Computed values

| compound | case | functional | remark | net Mo loading per cycle at T = 300 °C [atoms/nm²] | net Si loading per cycle at T = 300 °C [atoms/nm²] |
|---|---|---|---|---|---|
| thermal ALD of MoSi2 on Si-terminated tetragonal MoSi2(112) from MoH2Cp2, then SiHCl3, then H2 | doses: 10 Pa for 2 s then 100 Pa for 10 s then 100 Pa for 10 s, with 5 s purges | a mean-field microkinetic model on rev-vdW-DF2 (worse than guessing on published processes) | this model missed its lab check; growth from the precursor alone may be false; the model has no sink for the precursor's carbon, so any that stays limits growth; some by-products' volatility is assumed; no growth of MoSi2, with solid SiC favoured; that may be false, as this functional puts deposition too far uphill | 0.00 | 0.00 |